Computed values

| crystal | space group | case | method | result |
|---|---|---|---|---|
| orthorhombic Nb$_{4}$Ta$_{3}$TiBaO$_{14}$ | Pmc2$_{1}$ | - | DFT-r2SCAN | calculated least direct gap 0.27 eV |
| cubic NH$_{4}$Ga$_{4}$F$_{12}$ | I-43m | - | DFT-r2SCAN | shear modulus 51 GPa; Young's modulus 131 GPa |
| tetragonal AlBe$_{7}$Cu | I4$_{1}$md | - | DFT-r2SCAN | energy of formation -0.03 eV/atom |
| rhombohedral Re$_{2}$TaTi (02-21) surface | R-3m | - | DFT-PBEsol | surface energy 3.60 J/m2 |
| Bi2MnTiO6 | P21 | - | DFT-r2SCAN | net moment 0.00 μB/atom |
| monoclinic BeP$_{2}$ | P2$_{1}$/c | - | DFT-HSE06 | calculated band gap 1.73 eV |
| tetragonal MgGeTeO$_{6}$ | P4$_{2}$nm | - | DFT-r2SCAN | net moment 0.00 μB/atom |
| MgTiTeO6 | P42nm | temperature: 300 | Boltzmann equation in r2SCAN+U | mean lattice thermal conductivity at 300 K by the Boltzmann equation in r2SCAN+U 14.38 W/(m K); lattice thermal conductivity in its worst direction at 300 K by the Boltzmann equation in r2SCAN+U 14.19 W/(m K); ratio of the best direction's lattice thermal conductivity to the worst's at 300 K by the Boltzmann equation in r2SCAN+U 1.02; mean width of the phonons, as a share of their frequency, at 300 K by the Boltzmann equation in r2SCAN+U 1.28 %; share of the lattice thermal conductivity that is tunnelling between modes at 300 K by the Boltzmann equation in r2SCAN+U 3.21 % |
| Ti2Te2S | R-3m | - | r2SCAN+rVV10 | calculated band gap 0.00 eV |
| tetragonal Co$_{3}$Fe$_{4}$ | I4/mmm | - | DFT-r2SCAN | volume 11.5 Å³/atom |
| Li2HfTiIr2GeSi | P-4m2 | - | DFT-r2SCAN | bulk modulus 174 GPa |
| Rb2MgI4 | P21/m | - | DFT-r2SCAN | volume 46.8 Å³/atom |
| Cs3InAs2 | P21/c | temperature: 300 | r2SCAN+rVV10 | lattice thermal conductivity along c at 300 K by the Boltzmann equation in r2SCAN 0.23 W/(m K) |
| orthorhombic AlIn$_{2}$Li$_{2}$Ge$_{2}$As | Cmc2$_{1}$ | - | DFT-r2SCAN | bulk modulus 53 GPa |
| SiB2S3 | R-3 | - | DFT-r2SCAN | bulk modulus 26 GPa |
| monoclinic CuSi$_{2}$P$_{3}$ | Cc | - | DFT-HSE06 | volume 17.9 Å³/atom |